DFT results

SmCrS3(101) slab (Pnma), top layer S, then Sm by DFT-r2SCAN -> outer atoms move out from slab middle (S) 0.08 Å